Simulation summary

PBE0 predicts that the C–vacancy complex (C_B–Vac_N) in c-boron nitride (remark: C_B–v_N(-2) can rearrange into a lower defect; the host may rearrange around C_B–v_N(-2); C_B–v_N can rearrange into a lower defect) has a transition level above valence band (0/-2) of 5.24 eV.
r2SCAN meta-GGA gives the (10-12) surface of anti-NiAs-type rhodium monoboride (outermost layer Rh, subsurface 2 B) a tensile surface stress averaged over directions of 4.2 N/m.
r2SCAN meta-GGA gives the (101) surface of Cr2La3N6 (I4/mmm) (outermost layer CrN, subsurface N) an outer atoms move out from slab middle (Cr) of -0.12 Å and an outer atoms move out from slab middle (N) of 0.28 Å.
r2SCAN meta-GGA predicts that the (100) surface of ScCoSi (Pnma) (ending in Sc over Co) has a work function of 2.73 eV.